a free-standing (101) film of 8 cation layers cut from polar orthorhombic (Pca21) HfO2, polar axis c, in-plane lattice relaxed, with areas as cut, bare, faces named by its polarization as cut by r2SCAN+rVV10 (remark: not checked against measurements; the film left that phase as it relaxed, and what it became depends on the search) => excess energy per surface area (mean of both faces, relative to the crystal) 1.527 J/m², energy relative to the bulk monoclinic (P21/c) phase 478.3 meV per cation, vacuum level at the polarization's positive face minus that at its negative face -0.01 eV
freestanding (111)-oriented Hf0.5Zr0.5O2 thin film 5 cation layers thick, cut from the ferroelectric orthorhombic Pca2_1 phase, polar axis c, Hf and Zr in alternate planes, with 1 HCl taken up on each face per 45 Å² cell by r2SCAN on r2SCAN+rVV10 geometries (remark: not checked against measurements; includes the effect of the field from its faces' net charge) => excess energy per surface area (mean of both faces, relative to the crystal and free HCl at 0 K) 0.772 J/m², energy relative to the bulk monoclinic (P21/c) phase and free HCl at 0 K 273.4 meV per cation, energy change from the bare film (per HCl taken up, negative if favorable) -1.817 eV